compound  symmetry  functional  remark  static dielectric constant
LiScNiSn  F-43m  DFT-PBEsol  doubtful  29